Computed values

According to r2SCAN, interstitial H at the NiSi(212)/Si(001) interface (1.69×10¹⁴/cm²) (remark: a nearly equal site gives another shift; an idealized interface; this method failed its lab check) has a shift of the electron barrier (doped less clean) of 0.03 eV.
At the r2SCAN level, Sb_Si substitutional impurity at the ScSi(010)∥Si(001) interface (0.42×10¹⁴/cm²) (remark: the Fermi level reaches a band edge; an idealized interface; this method failed its lab check) shows a shift of the electron barrier (doped less clean) of 0.00 eV.